Ga-Zn-O in the amorphous phase (Ga:Zn at. ratio 1:2), O atom (neighbours Ga at 1.85 Å (which has 4 O), Zn at 1.97 Å (4 O), Zn at 2.02 Å (4 O), Zn at 2.12 Å (5 O)), pristine structure from quench run 6, 1 eV line broadening, absolute energy scale set by the measured peak of ZnO
functional: r2SCAN with half a core hole
remark: such values missed their lab check; a learned potential made the glass
O K-edge onset energy (σ = 0.25 Mb): 532.14 eV
absorption-weighted mean photon energy ⟨E⟩ at the O K edge from 528 to 548 eV: 539.15 eV
X-ray absorption peak energy E_p (O K edge, 1st of 3 peaks): 535.9 eV
absorption peak position E_peak at the O K edge (peak 2 of 3): 538.4 eV
O K-edge photoabsorption peak location (no. 3 of 3): 540.9 eV